| crystal | symmetry | system | method | remark | substitution energy [eV] |
|---|---|---|---|---|---|
| VZn$_{7}$ | Fm$\bar{3}$m, cubic | $\mathrm{Cr_{V}}$, 1 of 4 replaced | HSE06 | doubtful: it includes the strain energy of another functional's geometry | 0.24 |
| Ge$_{7}$Si$_{7}$C$_{2}$ | P1, triclinic | $\mathrm{O_{C}}$ (next to 4 Si), 1 of 4 replaced | LDA | doubtful: it includes the strain energy of another functional's geometry | -3.81 |
| Ba3Sn2O7 | I4/mmm | V substituting for Sn, 1 in 4 | r²SCAN+rVV10 | doubtful: it includes the strain energy of another functional's geometry | -2.24 |
| KBr3 | R-3m | Te substituting for Br (2-fold site), 1 in 24 | r2SCAN | - | 1.01 |